DFT results

When CrFeAs (space group P-62m) is calculated with r2SCAN meta-GGA, the ρλ along the worst axis is 30.2 ×10⁻¹⁶ Ω m² and the transport spin polarization Pt is -31 %. When TaV14Mo (space group Cmmm) is calculated with r2SCAN meta-GGA, the electronic DOS at the Fermi energy is 1.27 per eV per atom. We ran r²SCAN shifted to the HSE06 gap+SOC on Cs2Pb2O3 (space group I213) and found that its refractive index extrapolated to infinite wavelength is 2.14, its high-frequency dielectric constant ε∞ is 4.56, its index of refraction n for 589 nm light is 2.33, its lowest photon energy with direct absorption coefficient α_dir ≥ 1 μm⁻¹ is 1.95 eV, its calculated excess of the optical onset over the energy gap is 0.11 eV and its lowest photon energy with direct absorption coefficient α_dir ≥ 10 μm⁻¹ is 3.14 eV. When LaFeTh2N5 (space group I4/mcm) is calculated with HSE06 hybrid DFT, the calculated bandgap energy is 0.37 eV. We ran r2SCAN meta-GGA on ScRh4CuAl2 (space group P4/mmm) and found that its ε2 at 3 eV excluding the intraband (Drude) term is 12 and its ε2 at 5 eV excluding the intraband (Drude) term is 9.3. When K2Y2ZrSe6 (space group C2/m) is calculated with r²SCAN+rVV10, the formation enthalpy is -1.91 eV/atom. When TlFeS2 (space group C2/m) is calculated with r²SCAN+SOC, the anisotropy constant K is 0.18 MJ/m³ and the magneto-crystalline anisotropy energy E_MCA is 0.11 meV per magnetic atom. We ran r2SCAN meta-GGA on Pd5P2 (space group C2/c) and found that its first-neighbor distance r(Pd–P) is 2.31 Å. When NaLiPu2S4 (space group Cmcm) is calculated with HSE06 hybrid DFT, the calculated Eg^dir is 2.14 eV. When UNTe (space group P4/nmm) is calculated with r2SCAN meta-GGA, the unscreened Drude plasma frequency ħω_p is 1.51 eV, the first (lowest) plasmon energy is 7.62 eV, the solar absorptance αs (opaque) is 57 %, the visible transmittance T_vis at a film thickness of 10 nm is 29 % and the interband ε2 averaged over 800–2500 nm is 13. When Y8Sn3AsTe4 (space group R-3m) is calculated with r²SCAN+rVV10 (remark: metallic, and in good metals electrons carry most of the heat), the Pugh's ratio B/G is 1.59, the speed of longitudinal sound waves is 4.40 km s⁻¹, the vt is 2.57 km s⁻¹, the average sound velocity is 2.85 km s⁻¹, the Debye temperature (ΘD) is 276 K and the amorphous limit of the lattice thermal conductivity is 0.56 W/m-K. We ran r2SCAN meta-GGA on TiCo2Ga5 (space group I4/mmm) and found that its modulus of rigidity is 76.1 GPa, its Young's modulus E is 192 GPa, its Poisson's ratio σ is 0.26, its volumetric mass density is 7.86 g/cm^3, its bulk modulus −V(∂P/∂V) is 133 GPa and its A^U is 0.12. When Ta5W3 (space group P4/mmm) is calculated with r2SCAN meta-GGA, the volume per atom is 17.1 Å³ per atom. We ran r2SCAN meta-GGA on wurtz-kesterite Ag2ZnSiS4 and found that its elastic constant C44 is 18.1 GPa, its elastic constant C55 is 20.9 GPa, its elastic constant C66 is 17.3 GPa, its elastic constant C15 is 1.1 GPa, its elastic constant C25 is 0.3 GPa and its elastic constant C35 is 1.6 GPa. When Y5Ni6 (space group Cmmm) is calculated with r2SCAN meta-GGA, the formation enthalpy is -0.37 eV/atom. When La2Pd3AlGe4 (space group P-4m2) is calculated with r2SCAN meta-GGA, the L* (CIELAB colour) is 75, the a* (CIELAB colour) is -4, the yellowness (b*) is 0.00 and the metric chroma C*ab is 4.